tetragonal CoMnNbSi2 (I-4m2, No. 119) / MACE-MPA-0 (machine-learned potential) (remark: not the ground state) / lowest optical phonon at the zone centre (negative if imaginary) 121.1 cm⁻¹
ReO3-type O3W, at p = 20 GPa / hybrid DFT (HSE06) / theoretical smallest direct gap 2.981 eV [experimental value: O3W (P21/c) at ambient pressure: smallest direct gap = 3.5 eV (direct optical gap, photoelectrochemical)]
orthorhombic B4Co2Mn (Immm, No. 71), AFM ↑↓↑↓ / DFT-LDA / largest spin moment on one atom 1.230 μB / energy relative to the parallel start 12.61 meV per Mn atom
monoclinic AsFO (P21, No. 4) / HSE06+D3(BJ) / theoretical smallest direct gap 5.520 eV / hole mass (harmonic mean over directions) 1.658 m_e
tetragonal CoLa5Sn (P4/mmm, No. 123), (001) biaxial strain, ε = -3.6% / DFT (r2SCAN) / volume 28.7 Å³ per atom
tetragonal Ba2Cu2NiO2Se2 (I4/mmm, No. 139) / DFT (PBEsol) (remark: without LO-TO splitting) / highest zone-center phonon frequency 434 cm⁻¹
V2CrRuN4 (P3m1), -3.6% uniaxial strain along [1-100], other dimensions held / DFT (r2SCAN) / density of states within about 0.2 eV of the Fermi level 0.555 states/eV per atom / energy relative to the unstrained cell 22.28 meV/atom / uniaxial stress, positive in tension -23.19 GPa
tetragonal Co2CuNi (P4mm, No. 99) / DFT (PBEsol) / net magnetic moment 0.90 μB per atom
orthorhombic S2Si (Ibam, No. 72), uniaxial strain ε = +2% along [001] / HSE06+D3 / theoretical band gap 4.10 eV
tetragonal Co2CrNPt (P4/mmm, No. 123) / hybrid DFT (HSE06) (remark: doubtful: it includes the strain energy of another functional's geometry) / formation energy -0.22 eV per atom
rhombohedral Ga3Rh4Sc (R-3m, No. 166) / DFT (r2SCAN) / elastic constant C33 328.3 GPa / elastic constant C44 74.92 GPa / Poisson's ratio (Hill average) 0.319 / longitudinal speed of sound in a polycrystal 5.555 km/s / transverse speed of sound in a polycrystal 2.863 km/s / elastic Debye temperature 394.6 K
monoclinic AuRhS2 (P2/c, No. 13), using the AuCoS2 cell parameters / PET-OMat-S (machine-learned potential) / bulk modulus 162 GPa
Li4Sc3InTe8 (C2/m) / hybrid DFT (HSE06) / formation energy -1.17 eV per atom
trigonal ordered Ta0.5Nb0.5Co2 (P-3m1, No. 164) / rSCAN (remark: doubtful: it includes the strain energy of another functional's geometry) / formation energy -0.09 eV per atom
tetragonal Al7LiSr2 (P-4m2, No. 115) / DFT (PBEsol) (remark: doubtful) / density of states within about 0.2 eV of the Fermi level 0.327 states/eV per atom
TiNi2Al5 (P2/m) / MACE-MPA-0 (machine-learned potential) / formation energy -0.29 eV per atom